MoO$_{2}$F$_{2}$ + BCl$_{3}$ → MoO$_{2}$ClF + BCl$_{2}$F (gas-phase ligand exchange); CCSD(T)//ωB97X-D3(BJ) (remark: not checked against measurements); enthalpy of reaction at 298 K -67.0 kJ/mol
RuH$_{2}$Cl$_{2}$ + SiH$_{4}$ → RuH$_{3}$Cl + SiH$_{3}$Cl (gas-phase ligand exchange); CCSD(T)//ωB97X-D3(BJ) (remark: not checked against measurements; a species has a lower, rearranged form; a species is a high-lying singlet, not what would really form); enthalpy of reaction at 298 K 31.8 kJ/mol